DFT results

GaAl3BAs5 (R3m) by r²SCAN (remark: without LO-TO splitting) -> highest-frequency Γ mode without LO–TO splitting 641 cm-1
TiSiO4 (Pmc2_1) by GGA-PBEsol (remark: without LO-TO splitting) -> highest-frequency Γ mode without LO–TO splitting 1135 cm-1
ZrMnCoGe (F-43m) by WC (remark: without LO-TO splitting) -> highest-frequency Γ mode without LO–TO splitting 247 cm-1
PbF4 (I4/mmm) by rev-vdW-DF2 (remark: without LO-TO splitting) -> highest-frequency Γ mode without LO–TO splitting 566 cm-1
GdRu2 (Fd-3m) by r²SCAN (remark: not the ground state; doubtful; without LO-TO splitting) -> highest-frequency Γ mode without LO–TO splitting 246 cm-1
orthorhombic WO3 (Pbcn), external pressure of 9 GPa by GGA-PBEsol (remark: without LO-TO splitting) -> highest-frequency Γ mode without LO–TO splitting 1074 cm-1
LiSr2AgAs2 (P-6m2) by GGA-PBEsol (remark: without LO-TO splitting) -> highest-frequency Γ mode without LO–TO splitting 380 cm-1
ordered Sc0.5In0.5N (R-3m) by GGA-PBEsol (remark: without LO-TO splitting) -> highest-frequency Γ mode without LO–TO splitting 580 cm-1
RbMnSe2 (I-4m2) by PET-OMat-S (machine-learned potential) (remark: without LO-TO splitting) -> highest-frequency Γ mode without LO–TO splitting 232 cm-1
Ta3In (Pm-3n), external pressure of 6 GPa by SG4 (remark: without LO-TO splitting) -> highest-frequency Γ mode without LO–TO splitting 225 cm-1
Al2S2Te (I4_1md) by r²SCAN (remark: without LO-TO splitting) -> highest-frequency Γ mode without LO–TO splitting 480 cm-1
Pd2B (Pnnm), biaxially strained by -3.6% in the (100) plane by HSE (remark: without LO-TO splitting) -> highest-frequency Γ mode without LO–TO splitting 621 cm-1
SrCa2Te3 (P-3m1) by LDA (remark: without LO-TO splitting) -> highest-frequency Γ mode without LO–TO splitting 222 cm-1
KLuTe2 (R-3m) by AM05 (remark: without LO-TO splitting) -> highest-frequency Γ mode without LO–TO splitting 150 cm-1
ordered Ti2In0.5Ga0.5 (C2/m) by MACE-MPA-0 (machine-learned potential) (remark: without LO-TO splitting) -> highest-frequency Γ mode without LO–TO splitting 249 cm-1
SrZnO2 (Pnma) by r2SCAN+D3(BJ)-ATM (remark: without LO-TO splitting) -> highest-frequency Γ mode without LO–TO splitting 656 cm-1
ZrAgInAl (Pmmm) by PET-MAD-S 1.6 (machine-learned potential) (remark: without LO-TO splitting) -> highest-frequency Γ mode without LO–TO splitting 286 cm-1
NaIrF6 (R-3) by r²SCAN (remark: doubtful: the run may have ended in a false, metastable or unconverged electronic or spin state; without LO-TO splitting) -> highest-frequency Γ mode without LO–TO splitting 669 cm-1
Na3TaS2Se2 (Fmm2) by vdW-DF2 (remark: without LO-TO splitting) -> highest-frequency Γ mode without LO–TO splitting 410 cm-1
Ta3MoGa2C2 (P3m1) by MACE-MPA-0 (machine-learned potential) (remark: without LO-TO splitting) -> highest-frequency Γ mode without LO–TO splitting 538 cm-1
La2ZnTiO6 (R-3) by r²SCAN (remark: without LO-TO splitting) -> highest-frequency Γ mode without LO–TO splitting 721 cm-1
Pb3Sn3S4Se2 (P3m1), uniaxially strained by +1% along [0001] by GGA-PBEsol (remark: without LO-TO splitting) -> highest-frequency Γ mode without LO–TO splitting 230 cm-1
CdHgZn2S4 (P-42m), under +5.4% shear between [110] and [001] by vdW-DF-cx (remark: doubtful: the differences between the cells may be largely numerical noise or rounding; without LO-TO splitting) -> highest-frequency Γ mode without LO–TO splitting 304 cm-1
wurtzite BeO (P63mc), -2.25% uniaxial strain along [0001] by GGA-PBEsol (remark: without LO-TO splitting) -> highest-frequency Γ mode without LO–TO splitting 880 cm-1 [experimental value: unstrained BeO (bromellite, P63mc): highest zone-centre phonon 1097 cm⁻¹ (Raman)]